Calculated properties

1. LaKFr$_2$I$_6$ [No. 225]: rev-vdW-DF2 volume per atom 52.5 Å³/atom
2. rubidium hydrosulfide (RbHS) [No. 63], (001) in-plane biaxial strain of -1%: DFT (PBEsol) strain energy per atom 0.349 meV/atom, ⟨σ$_∥$⟩ (tension positive) -0.228 GPa
3. ordered Zr$_{0.5}$Ti$_{0.5}$S$_2$Br$_2$ [No. 5]: r²SCAN+D3(BJ) formation energy per atom -1.40 eV/atom
4. AlGaHgTe$_3$Se [No. 1]: vdW-DF-cx calculated energy band gap 1.02 eV